DFT results

Task: estimate the HSE06+SOC result for Al0.8125Ga0.1875As/In0.3125Al0.6875P on Al0.8125Ga0.1875As(001).
Answer: conduction band step from Al₀.₈₁₂₅Ga₀.₁₈₇₅As to In₀.₃₁₂₅Al₀.₆₈₇₅P -0.243 eV, valence band step from In₀.₃₁₂₅Al₀.₆₈₇₅P to Al₀.₈₁₂₅Ga₀.₁₈₇₅As 0.324 eV, calculated band gap of Al₀.₈₁₂₅Ga₀.₁₈₇₅As 1.983 eV and calculated band gap of In₀.₃₁₂₅Al₀.₆₈₇₅P 2.064 eV

Q: What does HSE06+SOC give for the interface of Si₀.₇₁₈₇₅Ge₀.₂₈₁₂₅ with Ge (substrate: Si₀.₂₅Ge₀.₇₅(001))?
A: The conduction band step from Si₀.₇₁₈₇₅Ge₀.₂₈₁₂₅ to Ge is 0.498 eV, the valence band step from Ge to Si₀.₇₁₈₇₅Ge₀.₂₈₁₂₅ is -0.520 eV, the calculated band gap of Si₀.₇₁₈₇₅Ge₀.₂₈₁₂₅ is 0.725 eV and the calculated band gap of Ge is 0.704 eV.

Q: What does HSE06+SOC give for Al0.1875Ga0.8125As0.4375P0.5625/GaAs on GaAs(001)?
A: The conduction band step from Al₀.₁₈₇₅Ga₀.₈₁₂₅As₀.₄₃₇₅P₀.₅₆₂₅ to GaAs is -0.203 eV, the valence band step from GaAs to Al₀.₁₈₇₅Ga₀.₈₁₂₅As₀.₄₃₇₅P₀.₅₆₂₅ is -0.271 eV, the calculated band gap of Al₀.₁₈₇₅Ga₀.₈₁₂₅As₀.₄₃₇₅P₀.₅₆₂₅ is 1.778 eV and the calculated band gap of GaAs is 1.304 eV.

Task: estimate the HSE06+SOC result for the interface of In₀.₄₃₇₅Al₀.₁₈₇₅Ga₀.₃₇₅P with In₀.₄₃₇₅Ga₀.₅₆₂₅As₀.₃₁₂₅P₀.₆₈₇₅ (substrate: GaAs(001)).
Answer: conduction band step from In₀.₄₃₇₅Al₀.₁₈₇₅Ga₀.₃₇₅P to In₀.₄₃₇₅Ga₀.₅₆₂₅As₀.₃₁₂₅P₀.₆₈₇₅ -0.266 eV, valence band step from In₀.₄₃₇₅Ga₀.₅₆₂₅As₀.₃₁₂₅P₀.₆₈₇₅ to In₀.₄₃₇₅Al₀.₁₈₇₅Ga₀.₃₇₅P -0.346 eV, calculated band gap of In₀.₄₃₇₅Al₀.₁₈₇₅Ga₀.₃₇₅P 2.177 eV and calculated band gap of In₀.₄₃₇₅Ga₀.₅₆₂₅As₀.₃₁₂₅P₀.₆₈₇₅ 1.565 eV

Q: What does a dielectric-dependent hybrid+SOC give for the interface of PbHf₀.₂₅Sn₀.₇₅O₃ with PbSnO₃ (substrate: PbHf₀.₂₅Sn₀.₇₅O₃(001)) (remark: this method failed a lab check: barrier for electrons)?
A: The conduction band step from PbHf₀.₂₅Sn₀.₇₅O₃ to PbSnO₃ is -0.805 eV.

Q: What does HSE06+SOC give for AlAs0.75P0.25/MgS on Ge(110) (remark: this method failed a lab check: barrier for electrons)?
A: The conduction band step from AlAs₀.₇₅P₀.₂₅ to MgS is 0.296 eV.

Q: What does HSE06+SOC give for the interface of AlSb with GaSb (substrate: AlSb(110))?
A: The conduction band step from AlSb to GaSb is -0.607 eV, the valence band step from GaSb to AlSb is -0.495 eV, the calculated band gap of AlSb is 1.543 eV and the calculated band gap of GaSb is 0.441 eV.
When the interface of GaSb with AlSb is measured, the conduction band offset is 0.487 eV (AlSb's edge is the higher, 300 K) and the valence band offset is 0.39 eV (in size, (100) face, AlSb on GaSb(100), photoemission).

Q: What does a dielectric-dependent hybrid+SOC give for SrSn0.25Ti0.75O3/AgNb0.25Sb0.75O3 on AgTaO3(001) (remark: this method failed a lab check: barrier for electrons)?
A: The conduction band step from SrSn₀.₂₅Ti₀.₇₅O₃ to AgNb₀.₂₅Sb₀.₇₅O₃ is -1.076 eV.

Task: estimate the a dielectric-dependent hybrid+SOC result for Ca0.5Pb0.5SnO3/KNb0.25Sb0.75O3 on PrScO3(001) (remark: this method failed a lab check: barrier for electrons).
Answer: conduction band step from Ca₀.₅Pb₀.₅SnO₃ to KNb₀.₂₅Sb₀.₇₅O₃ -1.425 eV

Q: What does HSE06+SOC give for the interface of Al₀.₇₅Ga₀.₂₅P with GaAs₀.₁₈₇₅P₀.₈₁₂₅ (substrate: GaAs₀.₁₈₇₅P₀.₈₁₂₅(001))?
A: The conduction band step from Al₀.₇₅Ga₀.₂₅P to GaAs₀.₁₈₇₅P₀.₈₁₂₅ is 0.479 eV, the valence band step from GaAs₀.₁₈₇₅P₀.₈₁₂₅ to Al₀.₇₅Ga₀.₂₅P is -0.566 eV, the calculated band gap of Al₀.₇₅Ga₀.₂₅P is 2.207 eV and the calculated band gap of GaAs₀.₁₈₇₅P₀.₈₁₂₅ is 2.120 eV.

Q: What does HSE06+SOC give for the interface of In₀.₅Al₀.₅As with Al₀.₆₈₇₅Ga₀.₃₁₂₅As₀.₅₆₂₅Sb₀.₄₃₇₅ (substrate: InP(110))?
A: The conduction band step from In₀.₅Al₀.₅As to Al₀.₆₈₇₅Ga₀.₃₁₂₅As₀.₅₆₂₅Sb₀.₄₃₇₅ is 0.468 eV, the valence band step from Al₀.₆₈₇₅Ga₀.₃₁₂₅As₀.₅₆₂₅Sb₀.₄₃₇₅ to In₀.₅Al₀.₅As is -0.337 eV, the calculated band gap of In₀.₅Al₀.₅As is 1.420 eV and the calculated band gap of Al₀.₆₈₇₅Ga₀.₃₁₂₅As₀.₅₆₂₅Sb₀.₄₃₇₅ is 1.550 eV.

Task: estimate the HSE06+SOC result for the interface of Hg₀.₆₂₅Mg₀.₃₇₅S with CdS₀.₆₈₇₅Se₀.₃₁₂₅ (substrate: InP(110)).
Answer: conduction band step from Hg₀.₆₂₅Mg₀.₃₇₅S to CdS₀.₆₈₇₅Se₀.₃₁₂₅ 0.373 eV, valence band step from CdS₀.₆₈₇₅Se₀.₃₁₂₅ to Hg₀.₆₂₅Mg₀.₃₇₅S -0.070 eV, calculated band gap of Hg₀.₆₂₅Mg₀.₃₇₅S 1.495 eV and calculated band gap of CdS₀.₆₈₇₅Se₀.₃₁₂₅ 1.799 eV

Task: estimate the HSE06+SOC result for In0.4375Ga0.5625P0.5Sb0.5/In0.5625Al0.4375As0.8125Sb0.1875 on InAs(001).
Answer: conduction band step from In₀.₄₃₇₅Ga₀.₅₆₂₅P₀.₅Sb₀.₅ to In₀.₅₆₂₅Al₀.₄₃₇₅As₀.₈₁₂₅Sb₀.₁₈₇₅ -0.087 eV, valence band step from In₀.₅₆₂₅Al₀.₄₃₇₅As₀.₈₁₂₅Sb₀.₁₈₇₅ to In₀.₄₃₇₅Ga₀.₅₆₂₅P₀.₅Sb₀.₅ 0.271 eV, calculated band gap of In₀.₄₃₇₅Ga₀.₅₆₂₅P₀.₅Sb₀.₅ 0.651 eV and calculated band gap of In₀.₅₆₂₅Al₀.₄₃₇₅As₀.₈₁₂₅Sb₀.₁₈₇₅ 0.836 eV

Task: estimate the HSE06+SOC result for the interface of Al₀.₁₂₅Ga₀.₈₇₅Sb with CdSe (substrate: Al₀.₁₂₅Ga₀.₈₇₅Sb(110)) (remark: this method failed a lab check: barrier for electrons).
Answer: conduction band step from Al₀.₁₂₅Ga₀.₈₇₅Sb to CdSe -0.778 eV

Q: What does HSE06+SOC give for the interface of GaAs with Al₀.₈₁₂₅Ga₀.₁₈₇₅As₀.₅P₀.₅ (substrate: GaAs(001))?
A: The conduction band step from GaAs to Al₀.₈₁₂₅Ga₀.₁₈₇₅As₀.₅P₀.₅ is -0.037 eV, the valence band step from Al₀.₈₁₂₅Ga₀.₁₈₇₅As₀.₅P₀.₅ to GaAs is 0.640 eV, the calculated band gap of GaAs is 1.304 eV and the calculated band gap of Al₀.₈₁₂₅Ga₀.₁₈₇₅As₀.₅P₀.₅ is 1.907 eV.

Q: What does HSE06+SOC give for InP/In0.75Al0.25As0.5P0.5 on InP(001)?
A: The conduction band step from InP to In₀.₇₅Al₀.₂₅As₀.₅P₀.₅ is 0.103 eV, the valence band step from In₀.₇₅Al₀.₂₅As₀.₅P₀.₅ to InP is -0.110 eV, the calculated band gap of InP is 1.384 eV and the calculated band gap of In₀.₇₅Al₀.₂₅As₀.₅P₀.₅ is 1.378 eV.

Task: estimate the HSE06+SOC result for the interface of Al₀.₇₅Ga₀.₂₅P with Al₀.₂₅Ga₀.₇₅As₀.₁₈₇₅P₀.₈₁₂₅ (substrate: GaP(001)).
Answer: conduction band step from Al₀.₇₅Ga₀.₂₅P to Al₀.₂₅Ga₀.₇₅As₀.₁₈₇₅P₀.₈₁₂₅ 0.302 eV, valence band step from Al₀.₂₅Ga₀.₇₅As₀.₁₈₇₅P₀.₈₁₂₅ to Al₀.₇₅Ga₀.₂₅P -0.456 eV, calculated band gap of Al₀.₇₅Ga₀.₂₅P 2.206 eV and calculated band gap of Al₀.₂₅Ga₀.₇₅As₀.₁₈₇₅P₀.₈₁₂₅ 2.052 eV

Q: What does HSE06+SOC give for the interface of In₀.₅₆₂₅Al₀.₄₃₇₅P with Al₀.₁₈₇₅Ga₀.₈₁₂₅As (substrate: GaAs(001))?
A: The conduction band step from In₀.₅₆₂₅Al₀.₄₃₇₅P to Al₀.₁₈₇₅Ga₀.₈₁₂₅As is -0.089 eV, the valence band step from Al₀.₁₈₇₅Ga₀.₈₁₂₅As to In₀.₅₆₂₅Al₀.₄₃₇₅P is -0.580 eV, the calculated band gap of In₀.₅₆₂₅Al₀.₄₃₇₅P is 2.203 eV and the calculated band gap of Al₀.₁₈₇₅Ga₀.₈₁₂₅As is 1.534 eV.

Q: What does HSE06+SOC give for Si0.15625Ge0.8125Sn0.03125/Ge on Ge(001)?
A: The conduction band step from Si₀.₁₅₆₂₅Ge₀.₈₁₂₅Sn₀.₀₃₁₂₅ to Ge is -0.014 eV, the valence band step from Ge to Si₀.₁₅₆₂₅Ge₀.₈₁₂₅Sn₀.₀₃₁₂₅ is -0.080 eV, the calculated band gap of Si₀.₁₅₆₂₅Ge₀.₈₁₂₅Sn₀.₀₃₁₂₅ is 0.811 eV and the calculated band gap of Ge is 0.716 eV.

Task: estimate the HSE06+SOC result for the interface of In₀.₀₆₂₅Al₀.₉₃₇₅N with Al₀.₇₅Ga₀.₂₅N (substrate: In₀.₀₆₂₅Al₀.₉₃₇₅N(0001)).
Answer: conduction band step from In₀.₀₆₂₅Al₀.₉₃₇₅N to Al₀.₇₅Ga₀.₂₅N -0.017 eV, calculated band gap of In₀.₀₆₂₅Al₀.₉₃₇₅N 4.946 eV and calculated band gap of Al₀.₇₅Ga₀.₂₅N 4.876 eV

Task: estimate the a dielectric-dependent hybrid+SOC result for NaNbO3/PbHfO3 on KNbO3(001) (remark: this method failed a lab check: barrier for electrons).
Answer: conduction band step from NaNbO₃ to PbHfO₃ 0.510 eV

Q: What does a dielectric-dependent hybrid+SOC give for the interface of K₀.₅Na₀.₅TaO₃ with BaTiO₃ (substrate: GdScO₃(001)) (remark: this method failed a lab check: barrier for electrons)?
A: The conduction band step from K₀.₅Na₀.₅TaO₃ to BaTiO₃ is -0.269 eV.

Task: estimate the a dielectric-dependent hybrid+SOC result for β-Al0.25In0.25Ga1.5O3/β-AlGaO3 on β-Ga2O3(−201).
Answer: conduction band step from β-Al₀.₂₅In₀.₂₅Ga₁.₅O₃ to β-AlGaO₃ 0.700 eV, calculated band gap of β-Al₀.₂₅In₀.₂₅Ga₁.₅O₃ 5.051 eV and calculated band gap of β-AlGaO₃ 6.054 eV

Q: What does a dielectric-dependent hybrid+SOC give for the interface of La₀.₅Bi₀.₅AlO₃ with LaAlO₃ (substrate: LaAlO₃(001)) (remark: this method failed a lab check: barrier for electrons)?
A: The conduction band step from La₀.₅Bi₀.₅AlO₃ to LaAlO₃ is 1.067 eV.

Q: What does HSE06+SOC give for the interface of In₀.₆₂₅Ga₀.₃₇₅As₀.₂₅P₀.₇₅ with In₀.₆₈₇₅Ga₀.₃₁₂₅As₀.₆₈₇₅P₀.₃₁₂₅ (substrate: InP(001))?
A: The conduction band step from In₀.₆₂₅Ga₀.₃₇₅As₀.₂₅P₀.₇₅ to In₀.₆₈₇₅Ga₀.₃₁₂₅As₀.₆₈₇₅P₀.₃₁₂₅ is -0.239 eV, the valence band step from In₀.₆₈₇₅Ga₀.₃₁₂₅As₀.₆₈₇₅P₀.₃₁₂₅ to In₀.₆₂₅Ga₀.₃₇₅As₀.₂₅P₀.₇₅ is -0.109 eV, the calculated band gap of In₀.₆₂₅Ga₀.₃₇₅As₀.₂₅P₀.₇₅ is 1.140 eV and the calculated band gap of In₀.₆₈₇₅Ga₀.₃₁₂₅As₀.₆₈₇₅P₀.₃₁₂₅ is 0.792 eV.

Q: What does HSE06+SOC give for the interface of Hg₀.₆₂₅Mg₀.₃₇₅S with CdS₀.₂₅Se₀.₇₅ (substrate: InP(110))?
A: The conduction band step from Hg₀.₆₂₅Mg₀.₃₇₅S to CdS₀.₂₅Se₀.₇₅ is 0.323 eV, the valence band step from CdS₀.₂₅Se₀.₇₅ to Hg₀.₆₂₅Mg₀.₃₇₅S is -0.349 eV, the calculated band gap of Hg₀.₆₂₅Mg₀.₃₇₅S is 1.495 eV and the calculated band gap of CdS₀.₂₅Se₀.₇₅ is 1.469 eV.

Q: What does a dielectric-dependent hybrid+SOC give for the interface of AgTaO₃ with Sr₀.₅Ca₀.₅Hf₀.₅Ti₀.₅O₃ (substrate: SrTiO₃(001)) (remark: this method failed a lab check: barrier for electrons)?
A: The conduction band step from AgTaO₃ to Sr₀.₅Ca₀.₅Hf₀.₅Ti₀.₅O₃ is 0.697 eV.

Task: estimate the HSE06+SOC result for the interface of In₀.₅₆₂₅Al₀.₄₃₇₅As₀.₃₇₅P₀.₆₂₅ with CdS₀.₅Se₀.₅ (substrate: InP(110)) (remark: this method failed a lab check: barrier for electrons).
Answer: conduction band step from In₀.₅₆₂₅Al₀.₄₃₇₅As₀.₃₇₅P₀.₆₂₅ to CdS₀.₅Se₀.₅ -0.545 eV

Task: estimate the HSE06+SOC result for the interface of Al₀.₆₂₅Ga₀.₃₇₅N with Al₀.₀₆₂₅Ga₀.₉₃₇₅N (substrate: AlN(0001)).
Answer: conduction band step from Al₀.₆₂₅Ga₀.₃₇₅N to Al₀.₀₆₂₅Ga₀.₉₃₇₅N -0.695 eV, calculated band gap of Al₀.₆₂₅Ga₀.₃₇₅N 4.692 eV and calculated band gap of Al₀.₀₆₂₅Ga₀.₉₃₇₅N 3.453 eV

Q: What does HSE06+SOC give for the interface of GaSb with Al₀.₇₅Ga₀.₂₅Sb (substrate: GaSb(001))?
A: The conduction band step from GaSb to Al₀.₇₅Ga₀.₂₅Sb is 0.428 eV, the valence band step from Al₀.₇₅Ga₀.₂₅Sb to GaSb is 0.333 eV, the calculated band gap of GaSb is 0.589 eV and the calculated band gap of Al₀.₇₅Ga₀.₂₅Sb is 1.350 eV.

Q: What does HSE06+SOC give for the interface of In₀.₃₇₅Ga₀.₆₂₅P₀.₅Sb₀.₅ with Zn₀.₀₆₂₅Mg₀.₉₃₇₅Se (substrate: InP(110)) (remark: this method failed a lab check: barrier for electrons)?
A: The conduction band step from In₀.₃₇₅Ga₀.₆₂₅P₀.₅Sb₀.₅ to Zn₀.₀₆₂₅Mg₀.₉₃₇₅Se is 0.380 eV.

Q: What does HSE06+SOC give for the interface of ZnS₀.₁₂₅Te₀.₈₇₅ with CdS₀.₅₆₂₅Se₀.₄₃₇₅ (substrate: ZnTe(001))?
A: The conduction band step from ZnS₀.₁₂₅Te₀.₈₇₅ to CdS₀.₅₆₂₅Se₀.₄₃₇₅ is -1.132 eV, the valence band step from CdS₀.₅₆₂₅Se₀.₄₃₇₅ to ZnS₀.₁₂₅Te₀.₈₇₅ is 0.950 eV, the calculated band gap of ZnS₀.₁₂₅Te₀.₈₇₅ is 1.834 eV and the calculated band gap of CdS₀.₅₆₂₅Se₀.₄₃₇₅ is 1.652 eV.